{"compound": "Heusler Ni2NbGa", "system": "r2SCAN structure", "method": "r2SCAN with spin–orbit coupling", "remark": "the lattice has imaginary phonons at 295 K in one or more functionals", "ρ₀λ product (constant mean free path approximation) [×10⁻¹⁶ Ω m²]": 12.5}
{"compound": "body-centered cubic elemental potassium", "system": "r2SCAN structure", "method": "LAK", "ρ₀λ product (constant mean free path approximation) [×10⁻¹⁶ Ω m²]": 22.9}
{"compound": "hexagonal La2RhSi3", "space_group": "P6/mmm", "system": "r2SCAN structure", "method": "r2SCAN meta-GGA", "product of bulk resistivity and electron mean free path for current along a, with constant mean free path [×10⁻¹⁶ Ω m²]": 35.2, "ρλ along the c axis at constant λ [×10⁻¹⁶ Ω m²]": 25.4, "ρλ product (constant mean free path, from the direction-averaged conductivity) [×10⁻¹⁶ Ω m²]": 31.2}
{"compound": "AlB2-type lutetium diboride", "system": "r2SCAN structure", "method": "DFT (PBEsol)", "product of bulk resistivity and electron mean free path for current along a, with constant mean free path [×10⁻¹⁶ Ω m²]": 9.61, "ρλ along the c axis at constant λ [×10⁻¹⁶ Ω m²]": 11.7, "ρλ product (constant mean free path, from the direction-averaged conductivity) [×10⁻¹⁶ Ω m²]": 10.2}
{"compound": "hexagonal Mg5Hg3", "space_group": "P63/mcm", "system": "r2SCAN structure", "method": "r2SCAN meta-GGA", "product of bulk resistivity and electron mean free path for current along a, with constant mean free path [×10⁻¹⁶ Ω m²]": 18.2, "ρλ along the c axis at constant λ [×10⁻¹⁶ Ω m²]": 15.0, "ρλ product (constant mean free path, from the direction-averaged conductivity) [×10⁻¹⁶ Ω m²]": 17.0}
{"compound": "ReAl12", "space_group": "Im-3", "system": "r2SCAN structure", "method": "r2SCAN with spin–orbit coupling", "ρ₀λ product (constant mean free path approximation) [×10⁻¹⁶ Ω m²]": 23.5}
{"compound": "hexagonal CaCdGe", "space_group": "P-62m", "system": "r2SCAN structure", "method": "HSE06 hybrid DFT", "remark": "its Fermi surface is small, so slight doping could change this greatly; this method found a gap on its coarse mesh, which may be false", "product of bulk resistivity and electron mean free path for current along a, with constant mean free path [×10⁻¹⁶ Ω m²]": 522, "ρλ along the c axis at constant λ [×10⁻¹⁶ Ω m²]": 292, "ρλ product (constant mean free path, from the direction-averaged conductivity) [×10⁻¹⁶ Ω m²]": 414}
{"compound": "tetragonal CaIrSi3", "space_group": "I4mm", "system": "r2SCAN structure", "method": "HSE06 hybrid DFT", "product of bulk resistivity and electron mean free path for current along a, with constant mean free path [×10⁻¹⁶ Ω m²]": 17.5, "ρλ along the c axis at constant λ [×10⁻¹⁶ Ω m²]": 13.7, "ρλ product (constant mean free path, from the direction-averaged conductivity) [×10⁻¹⁶ Ω m²]": 16.0}
{"compound": "antiperovskite Y3TlC", "system": "r2SCAN structure", "method": "DFT (PBEsol)", "remark": "its Fermi surface is small, so slight doping could change this greatly", "ρ₀λ product (constant mean free path approximation) [×10⁻¹⁶ Ω m²]": 365}
{"compound": "D011 Al3Ni", "method": "DFT (PBEsol)", "remark": "not checked against measurements", "product of bulk resistivity and electron mean free path for current along a, with constant mean free path [×10⁻¹⁶ Ω m²]": 18.1, "b-axis ρ₀λ figure of merit in the constant-mean-free-path approximation [×10⁻¹⁶ Ω m²]": 12.1, "ρλ along the c axis at constant λ [×10⁻¹⁶ Ω m²]": 15.6, "product of bulk resistivity and electron mean free path, averaged over current directions, with constant mean free path [×10⁻¹⁶ Ω m²]": 14.8}
{"compound": "Hf2S", "space_group": "P63/mmc", "system": "r2SCAN structure", "method": "DFT (PBEsol)", "product of bulk resistivity and electron mean free path for current along a, with constant mean free path [×10⁻¹⁶ Ω m²]": 22.0, "ρλ along the c axis at constant λ [×10⁻¹⁶ Ω m²]": 24.7, "ρλ product (constant mean free path, from the direction-averaged conductivity) [×10⁻¹⁶ Ω m²]": 22.9}
{"compound": "orthorhombic YPb2", "space_group": "Cmcm", "system": "r2SCAN structure, axes c < a < b", "method": "r2SCAN with spin–orbit coupling", "product of bulk resistivity and electron mean free path for current along a, with constant mean free path [×10⁻¹⁶ Ω m²]": 17.5, "b-axis ρ₀λ figure of merit in the constant-mean-free-path approximation [×10⁻¹⁶ Ω m²]": 22.1, "ρλ along the c axis at constant λ [×10⁻¹⁶ Ω m²]": 14.0, "ρλ product (constant mean free path, from the direction-averaged conductivity) [×10⁻¹⁶ Ω m²]": 17.3}
{"compound": "cubic ZrTi2H4", "space_group": "Fd-3m", "system": "r2SCAN structure", "method": "r2SCAN meta-GGA", "remark": "its Fermi surface is small, so slight doping could change this greatly", "ρ₀λ product (constant mean free path approximation) [×10⁻¹⁶ Ω m²]": 249}
{"compound": "Rb2Au3", "space_group": "Immm", "system": "r2SCAN structure, axes a < b < c", "method": "DFT (PBEsol)", "product of bulk resistivity and electron mean free path for current along a, with constant mean free path [×10⁻¹⁶ Ω m²]": 23.3, "b-axis ρ₀λ figure of merit in the constant-mean-free-path approximation [×10⁻¹⁶ Ω m²]": 22.7, "ρλ along the c axis at constant λ [×10⁻¹⁶ Ω m²]": 72.4, "ρλ product (constant mean free path, from the direction-averaged conductivity) [×10⁻¹⁶ Ω m²]": 29.7}
{"compound": "pyrite-type platinum dibismuthide", "system": "r2SCAN structure", "method": "HSE06 hybrid DFT", "remark": "without dispersion, so weakly bound layers or chains may lie too far apart", "ρ₀λ product (constant mean free path approximation) [×10⁻¹⁶ Ω m²]": 30.8}
{"compound": "Y2Ir3Si5", "space_group": "Ibam", "system": "r2SCAN structure, axes c < a < b", "method": "DFT (PBEsol)", "product of bulk resistivity and electron mean free path for current along a, with constant mean free path [×10⁻¹⁶ Ω m²]": 35.8, "b-axis ρ₀λ figure of merit in the constant-mean-free-path approximation [×10⁻¹⁶ Ω m²]": 31.3, "ρλ along the c axis at constant λ [×10⁻¹⁶ Ω m²]": 22.7, "ρλ product (constant mean free path, from the direction-averaged conductivity) [×10⁻¹⁶ Ω m²]": 28.9}
{"compound": "C14 Laves phase ScRe2", "system": "r2SCAN structure", "method": "HSE06 hybrid DFT", "product of bulk resistivity and electron mean free path for current along a, with constant mean free path [×10⁻¹⁶ Ω m²]": 15.4, "ρλ along the c axis at constant λ [×10⁻¹⁶ Ω m²]": 10.7, "ρλ product (constant mean free path, from the direction-averaged conductivity) [×10⁻¹⁶ Ω m²]": 13.4}
{"compound": "C40 tantalum disilicide", "space_group": "P6222", "system": "r2SCAN structure", "method": "r2SCAN meta-GGA", "product of bulk resistivity and electron mean free path for current along a, with constant mean free path [×10⁻¹⁶ Ω m²]": 19.3, "ρλ along the c axis at constant λ [×10⁻¹⁶ Ω m²]": 20.5, "ρλ product (constant mean free path, from the direction-averaged conductivity) [×10⁻¹⁶ Ω m²]": 19.7}
{"compound": "cubic Y6Pt13Al4", "space_group": "Im-3m", "system": "r2SCAN structure", "method": "DFT (PBEsol)", "ρ₀λ product (constant mean free path approximation) [×10⁻¹⁶ Ω m²]": 29.7}
{"compound": "tetragonal Pd5InSe", "space_group": "P4/mmm", "system": "r2SCAN structure", "method": "LAK", "product of bulk resistivity and electron mean free path for current along a, with constant mean free path [×10⁻¹⁶ Ω m²]": 21.4, "ρλ along the c axis at constant λ [×10⁻¹⁶ Ω m²]": 22.2, "ρλ product (constant mean free path, from the direction-averaged conductivity) [×10⁻¹⁶ Ω m²]": 21.6}
{"compound": "Ni3C", "space_group": "R-3c", "system": "r2SCAN structure", "method": "HSE06 hybrid DFT", "product of bulk resistivity and electron mean free path for current along a, with constant mean free path [×10⁻¹⁶ Ω m²]": 15.2, "ρλ along the c axis at constant λ [×10⁻¹⁶ Ω m²]": 9.53, "ρλ product (constant mean free path, from the direction-averaged conductivity) [×10⁻¹⁶ Ω m²]": 12.7}
{"compound": "tetragonal YAu2Si2", "space_group": "I4/mmm", "method": "DFT (PBEsol)", "remark": "not checked against measurements", "product of bulk resistivity and electron mean free path for current along a, with constant mean free path [×10⁻¹⁶ Ω m²]": 17.6, "ρλ along the c axis at constant λ [×10⁻¹⁶ Ω m²]": 14.8, "product of bulk resistivity and electron mean free path, averaged over current directions, with constant mean free path [×10⁻¹⁶ Ω m²]": 16.5}
{"compound": "tetragonal MgAl2", "space_group": "I41/amd", "method": "r2SCAN with spin–orbit coupling", "remark": "not checked against measurements", "product of bulk resistivity and electron mean free path for current along a, with constant mean free path [×10⁻¹⁶ Ω m²]": 7.31, "ρλ along the c axis at constant λ [×10⁻¹⁶ Ω m²]": 8.31, "product of bulk resistivity and electron mean free path, averaged over current directions, with constant mean free path [×10⁻¹⁶ Ω m²]": 7.61}
{"compound": "A15 Mo3Al", "space_group": "Pm-3n", "method": "r2SCAN with spin–orbit coupling", "remark": "not checked against measurements", "ρ₀λ product (constant mean free path approximation) [×10⁻¹⁶ Ω m²]": 14.5}